First-principles data

Q: What does r2SCAN+U give for strontium manganese pyrophosphate in No. 14?
A: The one-dimensional rms displacement of Sr atoms at 298 K is 0.089 Å, the one-dimensional rms displacement of Mn atoms at 298 K is 0.090 Å, the one-dimensional rms displacement of P atoms at 298 K is 0.076 Å and the one-dimensional rms displacement of O atoms at 298 K is 0.102 Å.

Q: What does r2SCAN+rVV10 give for Ba₄RbSb₃O in No. 140?
A: The one-dimensional rms displacement of Rb atoms at 298 K is 0.159 Å, the one-dimensional rms displacement of Ba atoms at 298 K is 0.117 Å, the one-dimensional rms displacement of Sb atoms at 298 K is 0.115 Å and the one-dimensional rms displacement of O atoms at 298 K is 0.122 Å.

Task: estimate the r²SCAN result for Zn₂GeAs₄ in No. 62.
Answer: one-dimensional rms displacement of Zn atoms at 298 K 0.113 Å, one-dimensional rms displacement of Ge atoms at 298 K 0.091 Å and one-dimensional rms displacement of As atoms at 298 K 0.093 Å

Task: estimate the r²SCAN result for potassium octahydrotriborate in No. 11.
Answer: one-dimensional rms displacement of K atoms at 298 K 0.206 Å, one-dimensional rms displacement of B atoms at 298 K 0.185 Å and one-dimensional rms displacement of H atoms at 298 K 0.262 Å

Q: What does r²SCAN give for AuK₂PO₄ in No. 11?
A: The one-dimensional rms displacement of K atoms at 298 K is 0.142 Å, the one-dimensional rms displacement of Au atoms at 298 K is 0.120 Å, the one-dimensional rms displacement of P atoms at 298 K is 0.108 Å and the one-dimensional rms displacement of O atoms at 298 K is 0.140 Å.

Task: estimate the r²SCAN result for cubic boron arsenide in No. 216.
Answer: one-dimensional rms displacement of B atoms at 298 K 0.064 Å and one-dimensional rms displacement of As atoms at 298 K 0.054 Å

Task: estimate the r²SCAN result for perovskite-type Rh₃NdB.
Answer: one-dimensional rms displacement of Nd atoms at 298 K 0.069 Å, one-dimensional rms displacement of Rh atoms at 298 K 0.070 Å and one-dimensional rms displacement of B atoms at 298 K 0.079 Å

Task: estimate the r2SCAN+U result for VCrF₆ in No. 148.
Answer: one-dimensional rms displacement of Cr atoms at 298 K 0.069 Å, one-dimensional rms displacement of V atoms at 298 K 0.069 Å and one-dimensional rms displacement of F atoms at 298 K 0.099 Å

Q: What does r²SCAN give for Y₂TeO₆ in No. 14?
A: The one-dimensional rms displacement of Y atoms at 298 K is 0.072 Å, the one-dimensional rms displacement of Te atoms at 298 K is 0.062 Å and the one-dimensional rms displacement of O atoms at 298 K is 0.086 Å.

Task: estimate the r²SCAN result for AgLa₃GeS₇ in No. 173.
Answer: one-dimensional rms displacement of Ag atoms at 298 K 0.113 Å, one-dimensional rms displacement of La atoms at 298 K 0.088 Å, one-dimensional rms displacement of Ge atoms at 298 K 0.085 Å and one-dimensional rms displacement of S atoms at 298 K 0.094 Å

Task: estimate the r2SCAN+U result for weberite-type U₂Ba₂O₇.
Answer: one-dimensional rms displacement of Ba atoms at 298 K 0.105 Å, one-dimensional rms displacement of U atoms at 298 K 0.062 Å and one-dimensional rms displacement of O atoms at 298 K 0.103 Å

Q: What does r²SCAN give for half-Heusler IrZrAs?
A: The one-dimensional rms displacement of Zr atoms at 298 K is 0.061 Å, the one-dimensional rms displacement of Ir atoms at 298 K is 0.064 Å and the one-dimensional rms displacement of As atoms at 298 K is 0.067 Å.

Task: estimate the r²SCAN result for Co₃DyB₂ in No. 191.
Answer: one-dimensional rms displacement of Dy atoms at 298 K 0.065 Å, one-dimensional rms displacement of Co atoms at 298 K 0.058 Å and one-dimensional rms displacement of B atoms at 298 K 0.070 Å

Task: estimate the r²SCAN result for ordered Hg₀.₅Zn₀.₅S in No. 33.
Answer: one-dimensional rms displacement of Hg atoms at 298 K 0.155 Å, one-dimensional rms displacement of Zn atoms at 298 K 0.117 Å and one-dimensional rms displacement of S atoms at 298 K 0.110 Å

Task: estimate the r²SCAN result for GaBaTeO₆ in No. 163.
Answer: one-dimensional rms displacement of Ba atoms at 298 K 0.104 Å, one-dimensional rms displacement of Ga atoms at 298 K 0.090 Å, one-dimensional rms displacement of Te atoms at 298 K 0.083 Å and one-dimensional rms displacement of O atoms at 298 K 0.107 Å

Task: estimate the r²SCAN result for HfSc₂MnS₆ in No. 146.
Answer: one-dimensional rms displacement of Mn atoms at 298 K 0.108 Å, one-dimensional rms displacement of Sc atoms at 298 K 0.090 Å, one-dimensional rms displacement of Hf atoms at 298 K 0.084 Å and one-dimensional rms displacement of S atoms at 298 K 0.091 Å